formula	symmetry	system	theory	remark	result
rhombohedral Sr₂RhGa (11-20)	R3m, no. 160	thickness t = 6.4 Å	vdW-DF-cx	-	DOS within ~0.2 eV of E_F 0.759 states/eV per atom
hexagonal Mg₃La₃AuIn₂ (10-10)	P-62m, no. 189	thickness t = 6.6 Å	BLYP	doubtful	DOS within ~0.2 eV of E_F 1.266 states/eV per atom
monoclinic Y₃Au₄Ga₂ (110)	C2/m, no. 12	thickness t = 8.2 Å	optB88-vdW	-	DOS within ~0.2 eV of E_F 0.676 states/eV per atom
triclinic PdGaF₆ (010)	P-1, no. 2	thickness t = 11.2 Å	HSE06	-	DOS within ~0.2 eV of E_F 0.446 states/eV per atom
monoclinic Sr₂PdIn₂	C2/m, no. 12	-	r2SCAN	-	DOS within ~0.2 eV of E_F 0.564 states/eV per atom
hexagonal HfAu₂Al (10-10)	P6₃/mmc, no. 194	thickness t = 11.4 Å	BEEF-vdW	doubtful	DOS within ~0.2 eV of E_F 0.505 states/eV per atom
monoclinic Ti₈ZnSb₂ (001)	C2/m, no. 12	thickness t = 19.1 Å	r2SCAN+D3(BJ)	-	DOS within ~0.2 eV of E_F 1.171 states/eV per atom
orthorhombic Ti₅VGa₆ (001)	Immm, no. 71	thickness t = 5.8 Å	PBEsol	-	DOS within ~0.2 eV of E_F 1.067 states/eV per atom
rhombohedral ordered InTe₀.₄Se₀.₂S₀.₄ (11-20)	R-3m, no. 166	thickness t = 8.3 Å	HSE06	-	DOS within ~0.2 eV of E_F 0.307 states/eV per atom
orthorhombic Ta₂Ge (100)	Pnma, no. 62	thickness t = 10.2 Å	r2SCAN+SOC	-	DOS within ~0.2 eV of E_F 0.533 states/eV per atom
Nb2MnPd	P4/mmm	(110) surface, 8.1 Å film	HSE03	-	DOS within ~0.2 eV of E_F 0.564 states/eV per atom
IrRhAl₄	-	(010)-cut slab, ≈7-Å-thick layer, indices in the ordered crystal's lattice basis	r2SCAN	-	DOS within ~0.2 eV of E_F 0.364 states/eV per atom
Ta3WMo2	P4/mmm	-	r2SCAN+SOC	-	DOS within ~0.2 eV of E_F 0.698 states/eV per atom
tetragonal Ni₃AgAl₄ (110)	P4/mmm, no. 123	thickness t = 4.1 Å	PBEsol	doubtful	DOS within ~0.2 eV of E_F 0.464 states/eV per atom
rhombohedral Sn₂Si₇C	R3m, no. 160	-	SOGGA	-	DOS within ~0.2 eV of E_F 0.118 states/eV per atom
rhombohedral BaPt₂CuGa₄	R-3m, no. 166	-	r2SCAN+SOC	-	DOS within ~0.2 eV of E_F 0.401 states/eV per atom
monoclinic CoNi₂Se₄ (001)	C2/m, no. 12	thickness t = 15.9 Å	r2SCAN+SOC	-	DOS within ~0.2 eV of E_F 0.712 states/eV per atom
tetragonal Ti₅ZnSb₂ (101)	I4/mcm, no. 140	thickness t = 11.4 Å	OFR2	-	DOS within ~0.2 eV of E_F 1.025 states/eV per atom
hexagonal Ti₂PdN	P6₃/mmc, no. 194	-	PBEsol	-	DOS within ~0.2 eV of E_F 0.790 states/eV per atom; Hill shear modulus 75.33 GPa; aggregate Young's modulus Y (VRH) 201.3 GPa; C11 323.2 GPa; C12 160.9 GPa; C13 122.9 GPa
monoclinic PdAuAg₄	C2/m, no. 12	-	AM05	-	DOS within ~0.2 eV of E_F 0.268 states/eV per atom
cubic CrAl₁₂ (001)	Im-3, no. 204	thickness t = 11.2 Å	LDA	-	DOS within ~0.2 eV of E_F 0.470 states/eV per atom
TaCuZn2	P4mm	(110) surface, 4.0 Å film	HISS+SOC	-	DOS within ~0.2 eV of E_F 0.328 states/eV per atom
Cu₂Al	-	(10-10)-cut slab, ≈11-Å-thick layer, film plane {211} in the underlying cubic frame	r2SCAN	-	DOS within ~0.2 eV of E_F 0.317 states/eV per atom
Pt4GaSn	P4/mmm	(101) surface, 10.2 Å film	PBEsol	-	DOS within ~0.2 eV of E_F 0.340 states/eV per atom
monoclinic CrFe₂Pd₈ (001)	C2/m, no. 12	thickness t = 11.6 Å	r2SCAN	not the ground state	DOS within ~0.2 eV of E_F 0.799 states/eV per atom; electron spin polarization in an energy window around E_F -6.34 %; largest local spin magnetic moment μ_spin 3.601 μB
trigonal Nb₂CN	P3m1, no. 156	-	r2SCAN	-	DOS within ~0.2 eV of E_F 0.352 states/eV per atom
tetragonal ErCrO₄ (001)	I4₁/a, no. 88	thickness t = 5.6 Å	PBEsol	-	DOS within ~0.2 eV of E_F 1.673 states/eV per atom; largest local spin magnetic moment μ_spin 2.596 μB
cubic Y₆Al₂O (111)	Fm-3m, no. 225	thickness t = 21.8 Å	LDA	-	DOS within ~0.2 eV of E_F 0.978 states/eV per atom
monoclinic V₁₀Mn (100)	C2/m, no. 12	thickness t = 13.7 Å	r2SCAN+rVV10	-	DOS within ~0.2 eV of E_F 1.294 states/eV per atom
cubic NbRh₃ (111)	Pm-3m, no. 221	thickness t = 6.7 Å	HSE06	-	DOS within ~0.2 eV of E_F 0.723 states/eV per atom
MgIn4Ga4	I4/mmm	(001) surface, 4.7 Å film	PBEsol	doubtful	DOS within ~0.2 eV of E_F 0.319 states/eV per atom
cubic Mn₃Pt (311)	Pm-3m, no. 221	thickness t = 4.3 Å	r2SCAN	-	DOS within ~0.2 eV of E_F 0.538 states/eV per atom; electron spin polarization in an energy window around E_F -34.91 %; largest local spin magnetic moment μ_spin 4.358 μB